DFT results

According to DFT-r2SCAN, L21 Pd2MnGe has an enthalpy of formation of -0.4 eV/atom.
At the SG4 level, rhombohedral AuRb2Br [R-3m] shows a computed minimum direct energy gap of 3.067 eV.
According to optB88-vdW, rhombohedral PbPd5 [R32] has an enthalpy of formation of -0.2 eV/atom.
According to DFT-PBEsol, tetragonal Al3Co2Ti [P4/mmm] (remark: without LO-TO splitting) has an ω_max(Γ) of 399 1/cm.
According to HISS, tetragonal TcRb2CsO4 [I-4] has an electron band mass of 1.37 mₑ.
At the DFT-PBEsol level, tetragonal Cu2IrTa [I4/mmm] shows a compression modulus of 238 GPa.
At the DFT-r2SCAN level, hexagonal ZnTi4C2S [P-6m2] shows a DOS near E_F (about ±0.2 eV) of 0.459 states/eV per atom.
At the DFT-HSE06 level, hexagonal potassium phosphide (K3P) [P6_3/mmc] (+1.2% biaxial strain in the (0001) plane) shows a computed energy gap of 0.8 eV.
At the DFT-HSE06 level, orthorhombic bismuth metasilicate [Cmc2_1] (-1.5% biaxial strain in the (100) plane) shows a computed minimum direct energy gap of 4.211 eV.
At the r²SCAN+rVV10 level, Rb2AgF5 [P4/mmm] shows a volume of 19 A^3/atom.
At the N12 level, orthorhombic ordered Ta1.5Nb2.5Au [Amm2] (at 8 GPa) shows a computed energy gap of 0.0 eV.
According to r²SCAN+D3(BJ), Hf2PtS4Se2 [P3m1] has a lowest optical-branch frequency at the BZ center (negative for an imaginary mode) of 19.76 1/cm.
According to DFT-HSE06, CaCu2GaAl [I-4m2] has a computed energy gap of 0.0 eV.
At the PBEsol+SOC level, tetragonal Au2Ni4MnMgN2 [I4/mmm] (-3% biaxial strain in the (100) plane) (remark: not the ground state) shows a net spin moment of 0.4 μ_B/atom.
According to DFT-PBEsol, trigonal cesium hexachloroplumbate(IV) (Cs2PbCl6) [P-3m1] has an electron band mass of 0.60 mₑ.
According to DFT-r2SCAN, monoclinic Fe2As2O7 [C2/m] (remark: doubtful: it relaxed to a cell whose proportions differ from the given one's by over 8%) has an enthalpy of formation of -1.3 eV/atom.